HSE06 gives a strontium-on-hafnium substitution paired with a tantalum-on-hafnium substitution in monoclinic HfO2 (P21/c, #14) (charge 0, spin 1/2, about C1 symmetry, nucleus: Hf with 7 O at 2.02 to 2.46 Å, 2.03 Å from the atom with the most spin) a net spin within the atom's Voronoi cell of -0.016 electrons, a s-projected spin magnetization within the atom's PAW sphere of -0.001 electrons, a p contribution to the site's PAW-sphere spin magnetisation of -0.001 electrons and a N_d↑ − N_d↓ in the atom's PAW sphere of -0.015 electrons.